Calculations on La₂MnCuAs₂O₂ [P4̄m2] (T = 600 K) with DFT-r2SCAN yield a median mean free path of heat-carrying phonons of 10 nm, a median group velocity vg of the heat carriers of 2.3 km/s and a τ_median of heat-conducting phonons of 5.0 ps.

Calculations on Sc₇BCl₁₂ [R3] with DFT-r2SCAN yield a per-axis rms displacement of Sc atoms from equilibrium at 298 K of 0.094 angstrom, a per-axis rms displacement of B atoms from equilibrium at 298 K of 0.091 angstrom and a per-axis rms displacement of Cl atoms from equilibrium at 298 K of 0.112 angstrom.

Calculations on SrTiN₂ [P4/nmm] with DFT-r2SCAN yield a pressure derivative of the highest mode frequency of 5.1 cm-1/GPa, a Grüneisen parameter γi of the highest-wavenumber mode of 0.80, a lowest mode Grüneisen constant from 50 cm-1 upwards of 0.62 and a B0 of 129 GPa.

Calculations on Sr₂Cu(PO₄)₂ [C2/m] with r2SCAN and HSE06 yield a high-frequency dielectric constant of 2.65, a lattice contribution to the permittivity ε_latt of 3.79, an optical refractive index of 1.63, a double refraction of 0.077, an optical reflectivity at photon energies below Eg of 0.057 and an electronic polarisability of 15.7 Å³ per formula unit.